gas-phase dissociative electron attachment e⁻ + Al(nBu)Cl2 → AlCl2⁻ + nBu by r2SCAN-D4//ωB97X-D3(BJ) (remark: not checked against measurements) → thermodynamic threshold energy at 0 K 1.04 eV
gas-phase ion-pair process e⁻ + In(NCO)₂ → In(NCO)⁺ + NCO⁻ + e⁻ by ωB97M-V//ωB97X-D3(BJ) (remark: not checked against measurements) → thermodynamic threshold energy at 0 K 7.51 eV
gas-phase dissociative ionization e⁻ + SnF4(PMe3) → SnF3(PMe3)⁺ (as loosely held pieces) + F + 2 e⁻ by r2SCAN-D4//ωB97X-D3(BJ) (remark: not checked against measurements) → thermodynamic threshold energy at 0 K 9.96 eV
dissociative electron attachment to gas-phase Zn(allyl) yielding allyl⁻ and Zn by ωB97M-V//ωB97X-D3(BJ) (remark: not checked against measurements) → thermodynamic threshold energy at 0 K -0.46 eV
gas-phase ion-pair formation e⁻ + Sn(CH2SiMe3)Cl3 → Sn(CH2SiMe3)Cl2⁺ + Cl⁻ + e⁻ by ωB97M-V//ωB97X-D3(BJ) (remark: not checked against measurements) → thermodynamic threshold energy at 0 K 7.50 eV
gas-phase ion-pair formation e⁻ + Si(OMe)2(OiPr) → Si(OMe)(OiPr)⁺ + OCH3⁻ + e⁻ by B2GP-PLYP-D3(BJ)//ωB97X-D3(BJ) (remark: not checked against measurements) → thermodynamic threshold energy at 0 K 9.58 eV
the gas-phase dissociative electron attachment e⁻ + SiH2(OEt) → SiH(OEt)⁻ + H by B2GP-PLYP-D3(BJ)//ωB97X-D3(BJ) (remark: not checked against measurements) → thermodynamic threshold energy at 0 K 2.01 eV
electron-attachment-induced cleavage of vapor-phase SiOF(OH) into neutral SiF(OH) and the atomic oxygen anion by CCSD(T)//ωB97X-D3(BJ) (remark: not checked against measurements) → thermodynamic threshold energy at 0 K 4.09 eV
gas-phase ion-pair process e⁻ + SnCl₂(OH) → SnCl₂⁺ + OH⁻ + e⁻ by PBE0-D3(BJ)//ωB97X-D3(BJ) (remark: not checked against measurements) → thermodynamic threshold energy at 0 K 10.09 eV
gas-phase ion-pair process e⁻ + IrH(PF₃)₂ → IrH(PF₃)⁺ + PF₃⁻ + e⁻ by B2GP-PLYP-D3(BJ)//ωB97X-D3(BJ) (remark: not checked against measurements) → thermodynamic threshold energy at 0 K 10.50 eV
electron-attachment-induced cleavage of vapor-phase Zr(O)H into neutral ZrH and the atomic oxygen anion by CCSD(T)//ωB97X-D3(BJ) (remark: not checked against measurements; some of this molecule's thresholds have a large triples correction; a ground state's spin is unsure) → thermodynamic threshold energy at 0 K 6.78 eV
gas-phase dissociative ionization e⁻ + Co(MeCp)H → CoH⁺ + MeCp + 2 e⁻ by B2GP-PLYP-D3(BJ)//ωB97X-D3(BJ) (remark: not checked against measurements) → thermodynamic threshold energy at 0 K 11.17 eV